Simulation summary

r²SCAN run on Y2Ni2Ga (Immm, orthorhombic), -1.5% biaxial strain in the (001) plane finished: lowest optical phonon at the zone centre (negative if imaginary) = 124.8 cm⁻¹
PBEsol run on MgZrN2 (Pnma) finished: lowest optical phonon at the zone centre (negative if imaginary) = 96.83 cm⁻¹, mean lattice thermal conductivity at 300 K = 23.13 W/(m K), mean lattice thermal conductivity at 300 K with a single isotope of each element = 23.86 W/(m K)